Simulation summary

When an O vacancy in the interface region of GeO2 on Ge(001), model 2 (1.5 Å into the Ge from interface 1, total charge 0, reaction: Ge-Ge + H2O → Ge-OH + H-Ge) is calculated with DFT-HSE06 (remark: one path at one site in one model; the products have a lower arrangement; not checked against measurements), the final-state energy, EFS, with the bare neutral site and H2O in the gas phase as the energy zero is 1.28 eV.